Crystal; Space group; Theory; Largest local magnetic moment (spin contribution) [Bohr magnetons]
RbH4VO2F4; C2/c; DFT (PBEsol); 1.585